{"formula": "CaLa5", "sg": "C2/m", "xc": "r²SCAN", "largest local moment [μB]": 0.19, "saturation magnetisation μ_0M_s [T]": 0.00, "magnitude of the spin polarization at the Fermi level [%]": 0.00, "energy advantage of parallel spin alignment over the best alternative arrangement [meV per magnetic atom]": -9}
{"formula": "tetragonal Pb2TiVO6", "sg": "I4mm", "xc": "r2SCAN+U", "largest local moment [μB]": 0.71, "saturation magnetisation μ_0M_s [T]": 0.00, "energy advantage of parallel spin alignment over the best alternative arrangement [meV per magnetic atom]": -6}
{"formula": "hexagonal ordered LiW0.5Mo1.5N3", "sg": "P63/mcm", "xc": "r²SCAN", "remark": "the magnetic order is undecided", "largest local moment [μB]": 0.58, "saturation magnetisation μ_0M_s [T]": 0.00, "magnitude of the spin polarization at the Fermi level [%]": 0.00, "energy advantage of parallel spin alignment over the best alternative arrangement [meV per magnetic atom]": -7.4}
{"formula": "orthorhombic MnFeCoNiB4", "sg": "Pmm2", "xc": "r²SCAN", "largest local moment [μB]": 2.15, "saturation magnetisation μ_0M_s [T]": 0.17, "magnitude of the spin polarization at the Fermi level [%]": 44, "energy advantage of parallel spin alignment over the best alternative arrangement [meV per magnetic atom]": -27}